DFT results

rhombohedral ScB<sub>5</sub>N<sub>6</sub> in #155 (pressure: 1.5 GPa) was studied in PBE+D3(BJ), where its average volume per atom equals 9.1 A^3/atom. Within PBEsol+SOC, a sheet of TaS2 (+3% biaxial strain in its plane) is found to have a DOS within ~0.2 eV of E<sub>F</sub> of 0.574 states/eV per atom. Within DFT-r2SCAN, cubic Laves phase ZrV<sub>2</sub> (-1.2% equibiaxial strain in (001)) is found to have a calculated E<sub>gap</sub> of 0.00 eV. In the lab, unstrained ZrV2 (Fd-3m) shows a band gap of 0 eV (a metal, no gap). orthorhombic BeBrCl in #46 (+1% strain applied along the [001] axis) was studied in GLLB-SC, where its electron effective mass m* equals 0.53 m_e.